Calculated properties

DFT (r2SCAN) predicts that Na7LiGe2O8 (P-1) has a formation energy of -1.9 eV/atom.
DFT (r2SCAN) predicts that Co3Ni2Be4P (No. 129) has a density of 6.81 g/cm³, an energy above competing phases of 12 meV/atom, a cohesive energy of 4.62 eV/atom and a states at Fermi level of 0.30 per eV per atom.
DFT (r2SCAN) gives Pb2ScRuO6 (C2/m) a magnetic moment of 0.0 μB/atom.
r2SCAN with spin-orbit coupling gives RbBiF4 (No. 164) a band gap with spin-orbit coupling in r2SCAN of 4.49 eV.
DFT (r2SCAN) gives MAX-phase Cr2AlC a volume of 11 Å³/atom.
DFT (r2SCAN) gives Rb4Au9 (No. 166) a volume of 26 Å³/atom.
DFT (r2SCAN) predicts that La2CTe (R-3m) has a density of 6.36 g/cm³ and a cohesive energy of 5.41 eV/atom.
DFT (r2SCAN) gives VPt2Zn (No. 123) a bulk modulus of 223 GPa.
r2SCAN+rVV10 predicts that Ba2Si (No. 62) has a density of 4.44 g/cm³, an energy above competing phases of -40 meV/atom and a cohesive energy of 3.56 eV/atom.
hybrid DFT (HSE06) gives Cs3Au3As2 (No. 166) a calculated least direct gap of 1.91 eV.
DFT (r2SCAN) predicts that ScIn4 (Cmmm) has a magnetic moment of 0.0 μB/atom.
the RPA on formation and cohesion (on PBEsol's orbitals) predicts that anti-Ruddlesden–Popper Ca4As2O (No. 139) (remark: from grey As) has a formation energy by the RPA of -1.86 eV per atom.